[DFT (r2SCAN)] Ho2O2Se in P-3m1: static dielectric constant ε0 = 13.2
[r2SCAN+rVV10 and HSE06] FeCH3PO3·H2O in P21: static dielectric constant ε0 = 5.0